First-principles data

DD-r2SCAN predicts that a defect pair of a nitrogen-on-oxygen substitution and a nitrogen-on-oxygen substitution in baddeleyite-type hafnium dioxide (O sites: CN = 4 to Hf, d<sub>avg</sub> = 2.20 Å, and CN = 4 to Hf, d<sub>avg</sub> = 2.20 Å, M = 1 μB (q = -1), 0 μB (q = -2), metastable at q = -2) (remark: one charge is never the lowest (negative U); the pair isn't bound at some charges; the host also self-traps holes; from an extrapolated curve; such barriers missed their lab check, and real ones can be far lower) has a classical hole capture barrier at charge -2 from the configuration coordinate diagram of 0.75 eV.
HSE06 predicts that an arsenic-on-oxygen substitution in bixbyite indium sesquioxide (total magnetic moment 0 μB for q = +3 and 1 μB for q = +2, metastable configuration at q = +3) (remark: it has rearranged away from the named sites; a lower electronic state was found; one charge is never the lowest (negative U); one vibration describes it poorly; from an extrapolated curve; such barriers missed their lab check, and real ones can be far lower) has a classical electron capture barrier at charge +3 from the configuration coordinate diagram of 0.53 eV and a Marcus barrier for electron capture in charge state +3 of 0.30 eV.
r²SCAN gives an osmium-on-germanium substitution in rutile germanium oxide (space group P4<sub>2</sub>/mnm, No. 136) (total magnetization (μB): 2 for q = 0, 1 for q = -1) (remark: one charge would lose its carrier to a band; such barriers missed their lab check, and real ones can be far lower) a classical electron capture barrier at charge 0 from the configuration coordinate diagram of 0.47 eV, a Marcus barrier for electron capture in charge state 0 of 0.46 eV, a classical hole capture barrier at charge -1 from the configuration coordinate diagram of 1.85 eV and a Marcus-theory energy barrier to hole capture, initial charge -1 of 2.16 eV.
HSE06 predicts that a defect pair of antisite silicon on the carbon sublattice and an interstitial hydrogen atom in 4H-silicon carbide (space group P6<sub>3</sub>mc, No. 186) (k-type C site, M = 1 μB (q = 0), M = 0 μB (q = -1), metastable structure at q = 0) (remark: one charge is never the lowest (negative U); such barriers missed their lab check, and real ones can be far lower) has a classical electron capture barrier at charge 0 from the configuration coordinate diagram of 1.14 eV, a Marcus barrier for electron capture in charge state 0 of 1.33 eV, a classical hole capture barrier at charge -1 from the configuration coordinate diagram of 1.68 eV and a Marcus-theory energy barrier to hole capture, initial charge -1 of 1.01 eV.
DD-r2SCAN predicts that a defect pair of an yttrium-on-zirconium substitution and the oxygen vacancy in ordered Hf<sub>0.5</sub>Zr<sub>0.5</sub>O<sub>2</sub> (space group Pc, No. 7) (O position, neighbour shell 1 Hf + 2 Zr averaging 2.11 Å, spin moment 0 μB at q = +1, 1 μB at q = 0) (remark: the host also self-traps holes; such barriers missed their lab check, and real ones can be far lower) has a classical hole capture barrier at charge 0 from the configuration coordinate diagram of 2.41 eV and a Marcus-theory energy barrier to hole capture, initial charge 0 of 1.87 eV.
HSE06 predicts that a ruthenium-on-titanium substitution in tetragonal strontium titanium oxide (space group I4/mcm, No. 140) (total magnetization (μB): 1 for q = -1, 0 for q = -2) (remark: the carrier changes its orbital on the way; depends on the cell's size; may include a distortion of the host itself; from an extrapolated curve; such barriers missed their lab check, and real ones can be far lower) has a classical hole capture barrier at charge -2 from the configuration coordinate diagram of 1.78 eV.
r²SCAN predicts that a defect pair of a fluorine-on-nitrogen substitution and a germanium-on-gallium substitution in wurtzite gallium(III) nitride (space group P6<sub>3</sub>mc, No. 186) (total magnetization (μB): 0 for q = +3, 1 for q = +2) (remark: one charge is never the lowest (negative U); the pair isn't bound at some charges; one vibration describes it poorly; from an extrapolated curve; such barriers missed their lab check, and real ones can be far lower) has a classical electron capture barrier at charge +3 from the configuration coordinate diagram of 0.00 eV, a Marcus barrier for electron capture in charge state +3 of 0.00 eV and a Marcus-theory energy barrier to hole capture, initial charge +2 of 0.05 eV.
DD-r2SCAN gives a defect pair of substitutional bismuth and interstitial silicon in diamond cubic silicon (total magnetic moment 1 μB for q = +2 and 0 μB for q = +1, metastable configuration at q = +2) (remark: one charge is never the lowest (negative U); the pair isn't bound at some charges; the carrier changes its orbital on the way; one vibration describes it poorly; such barriers missed their lab check, and real ones can be far lower) a classical hole capture barrier at charge +1 from the configuration coordinate diagram of 0.07 eV.
DD-r2SCAN gives a defect pair of a carbon-on-oxygen substitution and a fluorine-on-oxygen substitution in alpha-quartz silicon dioxide (space group P3<sub>2</sub>21, No. 154) (total magnetization (μB): 1 for q = 0, 0 for q = -1) (remark: such barriers missed their lab check, and real ones can be far lower) a classical electron capture barrier at charge 0 from the configuration coordinate diagram of 1.81 eV and a Marcus barrier for electron capture in charge state 0 of 1.80 eV.
HSE06 gives a defect pair of a calcium-on-gallium substitution and the oxygen vacancy in beta-gallia (space group C2/m, No. 12) (Ga site: 4-fold O coordination, mean distance 1.84 Å, O site: 3-fold Ga coordination, mean distance 1.91 Å, net moment 1 μB (q = +2) and 0 μB (q = +1), metastable geometry for q = +1) (remark: the host also self-traps holes; such barriers missed their lab check, and real ones can be far lower) a classical hole capture barrier at charge +1 from the configuration coordinate diagram of 0.10 eV.